Calculated properties

amorphous Ge36Se57S7 by r2SCAN+rVV10 (remark: a learned potential made the glass) => volumetric mass density 4.124 g/cm³, elastic modulus (E) 18.7 GPa, average coordination number 2.70, mean bond length 2.374 Å, formation energy per atom -0.206 eV atom⁻¹
amorphous Si36As28Se36 by r2SCAN+rVV10 (remark: a learned potential made the glass) => volumetric mass density 3.590 g/cm³, elastic modulus (E) 26.5 GPa, average coordination number 3.00, mean bond length 2.357 Å, formation energy per atom -0.163 eV atom⁻¹
amorphous As<sub>38</sub>Te<sub>62</sub> by r2SCAN+rVV10 (remark: a learned potential made the glass) => volumetric mass density 5.448 g/cm³, elastic modulus (E) 19.9 GPa, average coordination number 2.50, mean bond length 2.685 Å, formation energy per atom 0.121 eV atom⁻¹
amorphous Sb36Ge19Te45 by r2SCAN+rVV10 (remark: a learned potential made the glass) => volumetric mass density 5.773 g/cm³, elastic modulus (E) 24.6 GPa, average coordination number 2.85, mean bond length 2.811 Å, formation energy per atom 0.0542 eV atom⁻¹
amorphous Hf<sub>0.62</sub>Ta<sub>0.27</sub>Zr<sub>0.11</sub>O<sub>2.135</sub> by r2SCAN+rVV10 (remark: a learned potential made the glass) => volumetric mass density 8.626 g/cm³, elastic modulus (E) 131 GPa, ⟨CN_cation⟩ 6.31, mean bond length 2.079 Å, formation energy per atom -3.52 eV atom⁻¹
amorphous Hf54Sc25La21 oxide by r2SCAN+rVV10 (remark: a learned potential made the glass) => volumetric mass density 7.545 g/cm³, elastic modulus (E) 124 GPa, ⟨CN_cation⟩ 6.40, mean bond length 2.201 Å, formation energy per atom -3.77 eV atom⁻¹
amorphous Hf<sub>0.75</sub>Zr<sub>0.19</sub>Si<sub>0.06</sub>O<sub>x</sub>N<sub>y</sub> (N/(N+O) = 0.46) by r2SCAN+rVV10 (remark: a learned potential made the glass) => volumetric mass density 8.855 g/cm³, elastic modulus (E) 154 GPa, ⟨CN_cation⟩ 5.89, mean bond length 2.125 Å, formation energy per atom -2.70 eV atom⁻¹
amorphous La38Bi28Te34 oxide by r2SCAN+rVV10 (remark: a learned potential made the glass) => volumetric mass density 6.492 g/cm³, elastic modulus (E) 48.1 GPa, ⟨CN_cation⟩ 5.36, mean bond length 2.306 Å, formation energy per atom -2.16 eV atom⁻¹
amorphous Si26Ge9Te37Se28 by r2SCAN+rVV10 (remark: a learned potential made the glass) => volumetric mass density 4.140 g/cm³, elastic modulus (E) 16.5 GPa, average coordination number 2.69, mean bond length 2.461 Å, formation energy per atom -0.139 eV atom⁻¹
amorphous Zr<sub>0.75</sub>Ba<sub>0.25</sub>O<sub>1.75</sub> by r2SCAN+rVV10 (remark: a learned potential made the glass) => volumetric mass density 5.400 g/cm³, elastic modulus (E) 96.8 GPa, ⟨CN_cation⟩ 6.63, mean bond length 2.321 Å, formation energy per atom -3.59 eV atom⁻¹
amorphous Si63.5Mg36.5 oxide by a learned potential => volumetric mass density 2.481 g/cm³, number density n 74.46 atoms/nm³, ⟨CN_cation⟩ 4.241
amorphous Nb71Ti19Ta10 oxide by r2SCAN+rVV10 (remark: a learned potential made the glass) => volumetric mass density 4.476 g/cm³, elastic modulus (E) 74.0 GPa, ⟨CN_cation⟩ 5.58, mean bond length 1.952 Å, formation energy per atom -2.93 eV atom⁻¹
amorphous Si78Zr12Y10 oxide by r2SCAN+rVV10 (remark: a learned potential made the glass) => volumetric mass density 2.879 g/cm³, elastic modulus (E) 67.9 GPa, ⟨CN_cation⟩ 4.35, mean bond length 1.776 Å, formation energy per atom -3.11 eV atom⁻¹
amorphous Co<sub>13</sub>Fe<sub>74</sub>Nb<sub>13</sub> by r²SCAN (remark: a learned potential made the glass) => volumetric mass density 8.025 g/cm³, average coordination number 12.8, mean bond length 2.639 Å, formation energy per atom 0.105 eV atom⁻¹
amorphous Sn<sub>0.69</sub>In<sub>0.22</sub>Ga<sub>0.09</sub>O<sub>1.845</sub> by r2SCAN+rVV10 (remark: a learned potential made the glass) => volumetric mass density 6.579 g/cm³, elastic modulus (E) 130 GPa, ⟨CN_cation⟩ 5.78, mean bond length 2.075 Å, formation energy per atom -1.77 eV atom⁻¹
amorphous Sn<sub>0.37</sub>Zn<sub>0.33</sub>Si<sub>0.3</sub>O<sub>1.67</sub> by r2SCAN+rVV10 (remark: a learned potential made the glass) => volumetric mass density 4.855 g/cm³, elastic modulus (E) 89.2 GPa, ⟨CN_cation⟩ 4.70, mean bond length 1.926 Å, formation energy per atom -2.08 eV atom⁻¹
amorphous La<sub>0.48</sub>Hf<sub>0.35</sub>Ti<sub>0.17</sub>O<sub>1.76</sub> by r2SCAN+rVV10 (remark: a learned potential made the glass) => volumetric mass density 6.840 g/cm³, elastic modulus (E) 91.4 GPa, ⟨CN_cation⟩ 6.35, mean bond length 2.285 Å, formation energy per atom -3.69 eV atom⁻¹
amorphous S<sub>59</sub>Si<sub>12</sub>Te<sub>29</sub> by r2SCAN+rVV10 (remark: a learned potential made the glass) => volumetric mass density 3.359 g/cm³, elastic modulus (E) 14.7 GPa, average coordination number 2.33, mean bond length 2.324 Å, formation energy per atom -0.144 eV atom⁻¹
amorphous Hf<sub>0.56</sub>La<sub>0.39</sub>Sc<sub>0.05</sub>O<sub>1.78</sub> by r2SCAN+rVV10 (remark: a learned potential made the glass) => volumetric mass density 7.737 g/cm³, elastic modulus (E) 108 GPa, ⟨CN_cation⟩ 6.42, mean bond length 2.267 Å, formation energy per atom -3.76 eV atom⁻¹
amorphous Ti<sub>0.52</sub>Nb<sub>0.24</sub>Ge<sub>0.15</sub>Ta<sub>0.09</sub>O<sub>2.165</sub> by r2SCAN+rVV10 (remark: a learned potential made the glass) => volumetric mass density 4.596 g/cm³, elastic modulus (E) 98.4 GPa, ⟨CN_cation⟩ 5.46, mean bond length 1.933 Å, formation energy per atom -2.91 eV atom⁻¹
amorphous Zn<sub>0.53</sub>Ga<sub>0.18</sub>In<sub>0.18</sub>Sn<sub>0.11</sub>O<sub>1.29</sub> by r2SCAN+rVV10 (remark: a learned potential made the glass) => volumetric mass density 5.992 g/cm³, elastic modulus (E) 107 GPa, ⟨CN_cation⟩ 4.72, mean bond length 2.019 Å, formation energy per atom -1.73 eV atom⁻¹
amorphous Zn<sub>0.46</sub>Si<sub>0.3</sub>Ga<sub>0.24</sub>O<sub>1.42</sub> by r2SCAN+rVV10 (remark: a learned potential made the glass) => volumetric mass density 4.246 g/cm³, elastic modulus (E) 83.7 GPa, ⟨CN_cation⟩ 4.21, mean bond length 1.857 Å, formation energy per atom -2.18 eV atom⁻¹
amorphous Sn<sub>0.79</sub>Ga<sub>0.13</sub>In<sub>0.08</sub>O<sub>1.895</sub> by r2SCAN+rVV10 (remark: a learned potential made the glass) => volumetric mass density 6.526 g/cm³, elastic modulus (E) 131 GPa, ⟨CN_cation⟩ 5.83, mean bond length 2.061 Å, formation energy per atom -1.78 eV atom⁻¹
amorphous Ta<sub>0.88</sub>Zr<sub>0.12</sub>O<sub>2.44</sub> by r2SCAN+rVV10 (remark: a learned potential made the glass) => volumetric mass density 7.349 g/cm³, elastic modulus (E) 95.2 GPa, ⟨CN_cation⟩ 5.72, mean bond length 1.977 Å, formation energy per atom -3.08 eV atom⁻¹